a Si dangling bond (backed by one Ge, one O and one Si) near the interface of HfO2/SiO2 on Si0.75Ge0.25(001) strained to Si, 0.6 Å into the Si0.75Ge0.25 from interface 1, the upper (001) face of Si0.75Ge0.25 against SiO2, total charge 0, reaction: Si-H + H′2 → Si-H′ + HH′ by r2SCAN (remark: one path at one site in one model; more than one step, with one saddle converged; the same calculation in HSE06 missed its lab check) → E(TS) w.r.t. isolated passivated site (q = 0) + gas-phase H$_2$ 2.37 eV
N DB with two Si back bonds near the Si$_4$O$_5$N$_2$/(001) Si interface, 4.6 Å into the amorphous Si4O5N2 from interface 2, total charge 0, reaction: N-H + H′2 → N-H′ + HH′ by r2SCAN+rVV10 (remark: one path at one site in one model; not checked against measurements) → E(TS) w.r.t. isolated passivated site (q = 0) + gas-phase H$_2$ 3.02 eV, E$_{FS}$ relative to isolated neutral passivated site + H$_2$(g) -0.04 eV
dangling bond on a Ga atom back-bonded to two As and one O, near the interface between Al$_2$O$_3$ and In$_{0.5}$Ga$_{0.5}$As(001) terminated by cations, 0.5 Å into the In0.5Ga0.5As from interface 2, the lower cation-terminated (001) face of In0.5Ga0.5As against Al2O3, total charge 0, reaction: Ga-H + H′2 → Ga-H′ + HH′ by RPBE (remark: one path at one site in one model; not checked against measurements) → E(TS) w.r.t. isolated passivated site (q = 0) + gas-phase H$_2$ 1.14 eV, E$_{FS}$ relative to isolated neutral passivated site + H$_2$(g) 0.51 eV
N(Si)2(Al) dangling-bond defect near the interfaces of Si$_3$N$_4$ with the polar faces of Al$_{0.25}$Ga$_{0.75}$N, 1.2 Å into the amorphous Si3N4 from interface 1, the metal face, (0001), of Al0.25Ga0.75N against Si3N4, total charge 0, reaction: N-H + H′2 → N-H′ + HH′ by HSE06 (remark: one path at one site in one model; an end point may not be fully relaxed; more than one step, with one saddle converged; not checked against measurements) → E(TS) w.r.t. isolated passivated site (q = 0) + gas-phase H$_2$ 2.51 eV